r2SCAN+rVV10 with HSE06 band edges run on C2/m CuNbO3(021) on Pn-3m SiC2N4(111) finished: valence-band edge of CuNbO3 above that of SiC2N4 = 0.66 eV, conduction-band edge of CuNbO3 above that of SiC2N4 = -2.66 eV
r2SCAN with HSE06 band edges run on C49-TiSi2/BP (110) metal-semiconductor junction (remark: this method failed a lab check: a barrier's change between two contacts on one III–V crystal; this method failed a lab check: a barrier's change between two nitrides or other such compounds on Si or Ge) finished: φBn = 1.17 eV, φBp = 0.78 eV